{"compound": "FeOsO4", "space_group": "P21/c", "method": "r2SCAN+U", "density [g/cm³]": 8.04}
{"compound": "cubic TiNi2Be", "space_group": "Fm-3m", "method": "r²SCAN", "volume [Å³/atom]": 11}
{"compound": "β-titanous chloride", "space_group": "P6_3/mcm", "method": "r2SCAN+rVV10", "largest atomic moment [μB]": 0.55, "magnetisation [T]": 0.00, "lead of parallel spins over the best other order [meV per magnetic atom]": -65}
{"compound": "orthorhombic AcAsTe", "space_group": "Pnma", "method": "r²SCAN", "magnetic moment [μB/atom]": 0.0}
{"compound": "orthorhombic Cs2Ag2ZrSe4", "space_group": "C222", "method": "HSEsol", "formation energy [eV/atom]": -1.1}
{"compound": "K2AgBiCl6", "space_group": "Fm-3m", "method": "HSE06", "computed band gap [eV]": 2.7}
{"compound": "monoclinic LiAlSi3O8", "space_group": "C2", "method": "r²SCAN", "density [g/cm³]": 2.33, "cohesive energy [eV/atom]": 6.19, "experimental value": "LiAlSi3O8 (phase not stated): density 2.41 g/cm³"}
{"compound": "monoclinic CsTlY2Te4", "space_group": "P2/m", "method": "r2SCAN+rVV10", "volume [Å³/atom]": 37}
{"compound": "monoclinic SrY2TiO6", "space_group": "P2_1", "method": "r²SCAN", "formation energy [eV/atom]": -3.6}
{"compound": "rhombohedral LuCu3S3", "space_group": "R-3", "method": "HSE06", "volume [Å³/atom]": 17}
{"compound": "tetragonal TiCu2H", "space_group": "P4/nmm", "method": "r²SCAN", "density [g/cm³]": 6.94, "energy above competing phases [meV/atom]": 61, "cohesive energy [eV/atom]": 3.90, "states at Fermi level [per eV per atom]": 0.44}
{"compound": "K2TlFe3O6", "space_group": "P1", "method": "r²SCAN", "volume [Å³/atom]": 18}